Q: What does r2SCAN+rVV10 give for a (0001) slab in vacuum with 6 cation layers cleaved from bulk wurtzite ZnO (space group P6_3mc) (2 H⁺ on the negative surface balanced by as many OH⁻ on the positive surface, adsorbed in a 36 Å² (2×2) cell) (remark: not checked against measurements)?
A: The average metal–oxygen bond distance for O bonded to 4 cations at the positively poled surface is 1.98 angstrom, the mean net Bader charge of O coordinated to 4 metal atoms at the positive polar face is -1.26 e, the mean distance from OH to its 3 neighboring cations at the surface with positive polarization charge is 2.17 angstrom and the average Bader charge of OH coordinated to 3 cations on the positively polarized surface is -0.69 e.